Calculated properties

| Crystal | Space group | Theory | Mean electron mass [m_e] |
|---|---|---|---|
| Ba₂LuTaO₆ (barium lutetium tantalate) | Fm3̄m | DFT-r2SCAN | 0.66 |